LDA gives neutral calcium on the tin site (CaSn) in CaZnSn intermetallic (F-43m, no. 216) (24-site supercell, all Δμ = 0 relative to the elemental phases) (remark: doubtful: it includes the strain energy of another functional's geometry) a formation energy E_f of 2.2 eV.

r2SCAN predicts that neutral interstitial hydrogen (H_i) in Sn3PS4F3 (R3, no. 146) (33 atoms/cell) has a calculated max. energy gap near EF of 1.732 eV and a calculated highest occupied to lowest unoccupied eigenvalue gap of 0.187 eV.

PET-MAD-S 1.6 (machine-learned potential) gives a neutral selenium vacancy (VSe) in ordered Mg0.75Cd0.25S0.5Se0.5 (Cmm2, no. 35) (32-site supercell, all Δμ = 0 relative to the elemental phases) a formation energy E_f of 3.9 eV.

LDA gives Al3PAsSb (P1, no. 1) a calculated max. energy gap near EF of 0.637 eV and a calculated highest occupied to lowest unoccupied eigenvalue gap of 0.637 eV.

MACE-MPA-0 (machine-learned potential) gives MoPt5 intermetallic (Cmmm, no. 65) a VRH shear modulus G of 90.23 GPa, a polycrystalline Young's modulus (Hill) of 242.8 GPa, an isotropic Poisson ratio (VRH) of 0.345, a longitudinal wave speed cL in a polycrystal of 4.481 km s⁻¹, a transverse sound velocity vt of the polycrystalline aggregate of 2.177 km s⁻¹ and a Debye temperature ΘD from the average sound velocity of 291.6 K.

PBEsol predicts that the (010) ordered InP0.4As0.4Sb0.2 surface (Cm, no. 8) (4.3 Å thick) has a CBM depth below vacuum of 3.6 eV.

r2SCAN gives the rubidium silver selenide RbAg3Se2 (P-3m1, no. 164) an elastic modulus C33 of 11.08 GPa, an elastic modulus C44 of 10.94 GPa, an isotropic Poisson ratio (VRH) of 0.251, a longitudinal wave speed cL in a polycrystal of 2.209 km s⁻¹, a transverse sound velocity vt of the polycrystalline aggregate of 1.273 km s⁻¹ and a Debye temperature ΘD from the average sound velocity of 133.4 K.

PBEsol predicts that Cs2AgCuBrCl5 (Fmm2) has a ΔH_mix relative to Cs2AgCuBr6 (I4/mmm) and Cs2AgCuCl6 (I4/mmm) of -2.692 meV atom⁻¹.

PBEsol gives a silicon-for-aluminum substitution (SiAl) (site 1 of 3) in Ag5Al3 intermetallic (R3m, no. 160) (site fraction 1/12) (remark: doubtful) a density of electronic states g(E) within roughly 0.4 eV on either side of the Fermi level of 0.272 states/eV per atom.

r2SCAN gives the (100) stannite-type Cu2CdSiTe4 surface (15.2 Å thick) (remark: doubtful: it includes the strain energy of another functional's geometry) a surface energy of 0.7 J/m2.

MACE-MPA-0 (machine-learned potential) predicts that a neutral boron vacancy (VB) in BaAlBO3F2 (P63/m, no. 176) (48-site supercell, all Δμ = 0 relative to the elemental phases) has a formation energy E_f of 9.6 eV.

PBEsol predicts that neutral calcium on the yttrium site (CaY) in calcium yttrium tin nitride CaY2SnN (P4/mmm, no. 123) (30 atoms/cell) has a density of electronic states g(E) within roughly 0.4 eV on either side of the Fermi level of 0.376 states/eV per atom.